DFT results

formula	symmetry	case	functional	surface energy γ [J/m^2]
La2TcFeSi2	P-4m2	(001) face	r²SCAN	0.5